Computed values

compound & space group & functional & θ$_{D}$ from elastic constants [K] & experiment \\
\hline
CaPbTe$_{2}$ & P4/mmm & GGA-PBEsol & 199.1 & - \\
ordered Sc$_{0.5}$Ga$_{0.5}$N & P3m1 & GGA-PBEsol & 506.4 & - \\
Cu$_{3}$Ni & P$\bar{6}$m2 & GGA-PBEsol & 399.0 & - \\
NbC & P$\bar{6}$m2 & GGA-PBEsol & 551.6 & NbC (NaCl type, Fm-3m): Debye temperature 740 K (from elastic constants) \\
NiAs-type NiTe & P63/mmc & GGA-PBEsol & 271.7 & - \\
ZnCS$_{3}$ & R$\bar{3}$c & GGA-PBEsol & 366.2 & - \\
InGa$_{2}$AlAs$_{4}$ & I$\bar{4}$2m & GGA-PBEsol & 311.8 & - \\
Ag & - & GGA-PBEsol & 237.6 & Debye temperature 215 K (representative value) \\
MoCoCu$_{2}$ & P4mm & GGA-PBEsol & 432.2 & - \\
TiNbMoRu & F$\bar{4}$3m & GGA-PBEsol & 438.5 & - \\
WMoCGe & P3m1 & GGA-PBEsol & 523.8 & - \\
tetragonal NiZn & - & GGA-PBEsol & 414.2 & - \\
ZrAgCuAl & P4mm & GGA-PBEsol & 315.5 & - \\
TiWC & P3m1 & GGA-PBEsol & 487.2 & - \\
AuAg$_{2}$In & P$\bar{3}$m1 & r²SCAN & 142.1 & - \\
ordered Sc$_{0.5}$In$_{0.5}$N & R$\bar{3}$m & GGA-PBEsol & 594.7 & - \\